Computed values

[harmonic transition-state theory on optB88-vdW//rev-vdW-DF2] the reaction H2* → 2 H* on Ru(10-15) precovered with 1.2 cymene per nm², 1.69 nm² cell, cymene: p-cymene (remark: the same calculation in rev-vdW-DF2 missed its lab check on clean surfaces' barriers; an adsorbed state may be short-lived; it may split as it lands): log₁₀ of the forward rate constant k_f (s⁻¹) at 200 °C = 13.0, log₁₀ of the forward rate constant k_f (s⁻¹) at 300 °C = 13.1, log₁₀ of the forward rate constant k_f (s⁻¹) at 400 °C = 13.1
[harmonic transition-state theory on rev-vdW-DF2] Al(CH3CH(CH2)CH3)2* → Al(CH3CH(CH2)CH3)* + CH3CH(CH2)CH3* on Al-terminated Ni2Al3(10-11) (remark: this method missed its lab check on barriers; the saddle has no imaginary mode on a rigid slab): log₁₀ of the forward rate constant k_f (s⁻¹) at 200 °C = 11.0, log₁₀ of the forward rate constant k_f (s⁻¹) at 300 °C = 11.2, log₁₀ of the forward rate constant k_f (s⁻¹) at 400 °C = 11.4, 300 °C reverse rate constant per site at unit coverages, log10(k/s⁻¹) = 5.5
[harmonic transition-state theory on RPBE//rev-vdW-DF2] reaction Zr(C2H4)Cl3* → ZrCl3* + C2H4* on Al-terminated D0₂₃-ZrAl3(110): log₁₀ of the forward rate constant k_f (s⁻¹) at 200 °C = 1.7, log₁₀ of the forward rate constant k_f (s⁻¹) at 300 °C = 3.7, log₁₀ of the forward rate constant k_f (s⁻¹) at 400 °C = 5.1, 300 °C reverse rate constant per site at unit coverages, log10(k/s⁻¹) = 6.0
[harmonic transition-state theory on rev-vdW-DF2] bond-breaking step H2O2* → OOH* + hydrogen adatom on molybdenum (110) with a preadsorbed N(CH3)2 density of 4.5 nm⁻², slab cell with a surface area of 1.12 nm² (remark: this method missed its lab check on clean surfaces' barriers; the path may rise further; only an estimate, as no saddle converged; further bonds break past the saddle): log₁₀ of the forward rate constant k_f (s⁻¹) at 200 °C = 11.4, log₁₀ of the forward rate constant k_f (s⁻¹) at 300 °C = 11.5, log₁₀ of the forward rate constant k_f (s⁻¹) at 400 °C = 11.6, 300 °C reverse rate constant per site at unit coverages, log10(k/s⁻¹) = 9.4, log10 of the reactive uptake coefficient at 300 °C, excluding site blocking by the layer = -1.2
[harmonic transition-state theory on rev-vdW-DF2] CH2CCH* → CH2CC* + H* step on the (101) face of Al/Cu-terminated θ-CuAl2 (remark: this method missed its lab check on barriers): log₁₀ of the forward rate constant k_f (s⁻¹) at 200 °C = -1.3, log₁₀ of the forward rate constant k_f (s⁻¹) at 300 °C = 1.3, log₁₀ of the forward rate constant k_f (s⁻¹) at 400 °C = 3.2, 300 °C reverse rate constant per site at unit coverages, log10(k/s⁻¹) = 4.1
[harmonic transition-state theory on rev-vdW-DF2] the reaction Ni(cyclo[CCHCHCHCH])(Cp)* → Ni(Cp)* + cyclo[CCHCHCHCH]* on Ni(111) (remark: this method missed its lab check on barriers; an adsorbate's ring lies on the surface, and has nearly left its metal; no saddle, and the path may rise further): log₁₀ of the forward rate constant k_f (s⁻¹) at 200 °C = 4.6, log₁₀ of the forward rate constant k_f (s⁻¹) at 300 °C = 6.0, log₁₀ of the forward rate constant k_f (s⁻¹) at 400 °C = 7.0
[harmonic transition-state theory on RPBE//rev-vdW-DF2] ring opening of adsorbed cyclo[CCCH2CH2CH(O)CCHCH] to CHCHCCH(O)CH2CH2CC* on Ir(100): log₁₀ of the forward rate constant k_f (s⁻¹) at 200 °C = 5.1, log₁₀ of the forward rate constant k_f (s⁻¹) at 300 °C = 6.6, log₁₀ of the forward rate constant k_f (s⁻¹) at 400 °C = 7.6, log10 of the reverse rate coefficient in s⁻¹ at 300 °C = -1.6
[harmonic transition-state theory on RPBE//rev-vdW-DF2] reaction Pt(CH3)3(Cp)* + H* → Pt(CH3)2(Cp)* + CH4* on Pt(111): common logarithm of the rate constant of the forward reaction in s⁻¹ per site, at 200 °C and unit coverages = -1.5, common logarithm of the rate constant of the forward reaction in s⁻¹ per site, at 300 °C and unit coverages = 1.1, common logarithm of the rate constant of the forward reaction in s⁻¹ per site, at 400 °C and unit coverages = 2.9
[harmonic transition-state theory on r²SCAN+rVV10//rev-vdW-DF2] reaction Rh(hfac)(CO)2* → Rh(hfac)(CO)* + CO* on Rh(111) precovered with 2.5 CH3 per nm², 1.57 nm² cell, hfac: hexafluoroacetylacetonate (remark: the same calculation in rev-vdW-DF2 missed its lab check on clean surfaces' barriers; the search may have missed a lower arrangement of the layer; the slab's lower magnetic state isn't used; may be too fast, as any rise to the separated fragments isn't counted): log₁₀ of the forward rate constant k_f (s⁻¹) at 200 °C = 6.7, log₁₀ of the forward rate constant k_f (s⁻¹) at 300 °C = 7.9, log₁₀ of the forward rate constant k_f (s⁻¹) at 400 °C = 8.7, log10 of the reactive uptake coefficient at 300 °C, excluding site blocking by the layer = 0.0
[harmonic transition-state theory on RPBE//rev-vdW-DF2] surface reaction Al(CH3)2_ads → Al(CH3)_ads + CH3_ads at the Al/Ru-terminated (110) surface of RuAl (remark: no saddle, as the path falls straight to the products): log₁₀ of the forward rate constant k_f (s⁻¹) at 200 °C = 12.2, log₁₀ of the forward rate constant k_f (s⁻¹) at 300 °C = 12.2, log₁₀ of the forward rate constant k_f (s⁻¹) at 400 °C = 12.2, 300 °C reverse rate constant per site at unit coverages, log10(k/s⁻¹) = 11.0
[harmonic transition-state theory on optB88-vdW//rev-vdW-DF2] the reaction HCN* → CH* + N* on Si-terminated NbSi2(10-12) precovered with 2.0 N per nm², 1.53 nm² cell (remark: the same calculation in rev-vdW-DF2 missed its lab check on clean surfaces' barriers; the surface itself rearranges; the search may have missed a lower arrangement of the layer): log₁₀ of the forward rate constant k_f (s⁻¹) at 200 °C = 3.0, log₁₀ of the forward rate constant k_f (s⁻¹) at 300 °C = 4.7, log₁₀ of the forward rate constant k_f (s⁻¹) at 400 °C = 6.0, 300 °C reverse rate constant per site at unit coverages, log10(k/s⁻¹) = -2.3
[harmonic transition-state theory on rev-vdW-DF2] the reaction Co(CO)(NO)* → Co(CO)* + NO* on Al/Co-terminated CoAl(110) (remark: this method missed its lab check on barriers; a ligand is bound by another atom than usual; the saddle has no imaginary mode on a rigid slab): log₁₀ of the forward rate constant k_f (s⁻¹) at 200 °C = 7.1, log₁₀ of the forward rate constant k_f (s⁻¹) at 300 °C = 8.1, log₁₀ of the forward rate constant k_f (s⁻¹) at 400 °C = 8.8